Compound; System; Theory; Remark; Nuclear quadrupole coupling constant C_Q of ¹⁷O [MHz]; Electric-field-gradient (EFG) asymmetry η
amorphous indium gallium oxide with an atomic In:Ga ratio of 2:1; "O atom (of a hydroxyl; neighbours In at 2.19 Å (which has 6 O), In at 2.23 Å (6 O), Ga at 2.24 Å (6 O); H at 0.981 Å; 0.98 Å from the defect) at interstitial H (charge -1; as a hydroxyl; nearest metals Ga at 2.6 Å, In at 2.7 Å, In at 2.7 Å, In at 2.8 Å and Ga at 3.0 Å)"; r²SCAN; "such values missed their lab check; a learned potential made the glass; it may ionize in a larger cell; metals trap two of the electrons, and in HSE06 such forms are almost never as stable as charge +1"; -5.77; 0.74